DFT results

Formula & Method & Remark & hop barrier on the terrace at the top of the step [eV] & Energy barrier for hops parallel to the step, at its lower edge [eV] & Activation energy for hopping down over the step edge, starting at the upper edge [eV] & Ehrlich–Schwöbel barrier via hopping (saddle-point energy at the step minus that on the terrace) [eV] & E$_{a}$ for step descent by exchange (initial state at the upper step edge) [eV] & Additional step-edge barrier for exchange descent, taken as descent saddle energy minus terrace saddle energy [eV] \\
\hline
single Cu adatom at an A-type step on Cu(111) with Sb in every other edge site & RPBE & the same calculation in r2SCAN+rVV10 missed its lab check on barriers; the adatom is metastable, as it's lower once it enters or rearranges the surface; the added element's arrangement is assumed & 0.086 & 0.194 & 0.713 & 0.627 & 0.416 & 0.331 \\